Computed values

## Pt₂Ga₂Al (space group P-3m1), lattice fixed to that of Ni₂Ga₂Al
r²SCAN results
phonon contribution to the basal-plane electrical resistivity at room temperature: 4.303 μΩ cm
phonon-limited electrical resistivity ρc at room temperature: 6.047 μΩ cm
dimensionless electron–phonon coupling λel-ph: 0.169
electron mean free path at room temperature: 32.09 nm